Task: estimate the r2SCAN+rVV10 result for C₆O₂F₄ (tetrafluorobenzoquinone) (P2₁/c).
Answer: conduction-band density-of-states effective mass 9.9 m_e, effective density of states at the conduction band edge at 300 K 7.8e+20 cm⁻³, energy distance from the lowest conduction band to the next 0.00 eV, hole effective mass m_h* 13 m_e, hole DOS mass m_dh 16 m_e and VB effective density of states at 300 K 1.5e+21 cm⁻³

Task: estimate the DFT-r2SCAN result for the cesium rubidium rhodium fluoride Cs₂RbRh₃F₁₂ (R3̄m).
Answer: conduction-band density-of-states effective mass 12 m_e, effective density of states at the conduction band edge at 300 K 9.9e+20 cm⁻³, energy distance from the lowest conduction band to the next 0.00 eV, hole effective mass m_h* 10 m_e, hole DOS mass m_dh 14 m_e and VB effective density of states at 300 K 1.3e+21 cm⁻³